Compound	Symmetry	Case	Functional	Result
BaCuCoF6	C2	-	LC-ωPBE	theoretical gap between filled and empty levels 8.827 eV; largest spin moment on one atom 2.702 μB
Ag2Nb3Se6Te	Amm2	(010) slab, film thickness 5.1 Å	DFT-HSE06	work function 5.1 eV
Re2SeTe3	P-1	-	SevenNet-0+D3(BJ) (machine-learned potential)	shear modulus (Hill average) 10.39 GPa; Young's modulus (Hill average) 28.90 GPa; Poisson's ratio (Hill average) 0.391
Hf3S5Se5Zr2	Cm	nanosheet, number of layers: 2	r2SCAN+D3(BJ)	mean distance to the nearest neighbour 2.580 Å; height between the outermost atoms 9.320 Å; mean spacing of the layers 6.080 Å
Heusler NbNi2Ga	Fm-3m	(110) surface, 8.4 Å film	DFT-PBEsol	density of states within about 0.2 eV of the Fermi level 0.770 states/eV per atom
BiCs4Rb2Sb	P-6m2	neutral antimony vacancy defect (Vac_Sb), 32-site supercell, all Δμ = 0 relative to the elemental phases	DFT-r2SCAN	defect formation energy 2.9 eV
Cs2H5N	Cm	(010) slab, film thickness 6.6 Å	BLYP+D3(BJ)	ionization potential 2.9 eV
CsHg3RbS8Sn2	P1	-	DFT-r2SCAN	mean distance from Rb to its 9 nearest neighbours 3.755 Å